First-principles data

RPBE//r²SCAN+rVV10 run on H-covered GaN(0001)-2×2 with N adatoms, reaction Mg(C5H5)2(g) + H* → MgC5H5* + C5H6(g) (exchange with a surface group; the molecule's C atom bonds to the surface group's H atom, and the rest of the molecule stays on the surface) at a surface N adatom, 1.05 nm² cell (remark: not checked against measurements; a bond of the adsorbed molecule has already changed) finished: adsorption energy before reaction (negative if bound) = 0.65 eV
harmonic transition-state theory on RPBE//rev-vdW-DF2 run on HI* dissociation into H* and I* on O-precovered, Si-terminated tetragonal WSi2(112) (14.5 O/nm²), 1.24 nm² cell (remark: the surface itself rearranges; the layer has a lower arrangement that the search missed; the barrier may be too high, as the path starts above the reactants' lowest state; the layer rearranges into a higher form than its reference, and a lower one may exist; may include a further rebuilding of the surface; the reactant is unbound in this method, so this means little) finished: log10 of the forward rate constant in s⁻¹ (200 °C) = -10.1, log10 of the forward rate constant in s⁻¹ (300 °C) = -6.1, log10 of the forward rate constant in s⁻¹ (400 °C) = -3.3
PBEsol ΔSCF on r²SCAN+rVV10 geometries run on hydroxylated (001) face of monoclinic-phase HfO2 bearing 7.6 bridging OH groups per square nanometer, O atom (in C4H13HfN2O; bonded to H and Hf, and to Hf of the surface) of the adsorbed product of the step O-Hf(NMe2)3* + H2O → O-Hf(NMe2)2(OH)* + HNMe2 (earlier: Hf(NMe2)4 binds at O-H and loses NMe2 as HNMe2), coverage 0.95 per nm² (remark: not checked against measurements; the product may have lower forms) finished: core-level O 1s binding-energy shift (relative to O bonded to 2 H in gaseous H2O) = -2.98 eV
DFT-PBEsol run on Ge(100)-p(2×2) (clean, buckled dimers), band of the Hf-N stretch of N bonded to two C, Ge and Hf (mixed with the skeletal bend at N bonded to two C, Ge and Hf; skeletal bend at Ge bonded to three Ge and N; one mode per cell) at the reacting site after the step Hf(NMe2)4 → Hf(NMe2)3* + NMe2*, 1.3 nm² cell (remark: another conformer than in r2SCAN+rVV10; the product may have lower forms) finished: harmonic wavenumber = 466 cm-1